Simulation summary

SiH3(NMe2) adsorbed on bare ZrN(100) (coverage 0.73 per nm², intact) was studied in vdW-DF2, where its shortest Si(adsorbate)-N(surface) bond length equals 1.78 Å.

Within r2SCAN+rVV10, SiH2Cl2(ads) on β-Si3N4(10-10), surface termination 4.5 NH2/nm² + 4.5 NH/nm² (coverage 0.76 per nm², intact) is found to have a shortest Si(adsorbate)-N(surface) bond length of 2.02 Å, a largest change in Si–Cl bond distance upon adsorption of 0.266 Å and a largest change in Si–H bond distance upon adsorption of -0.020 Å.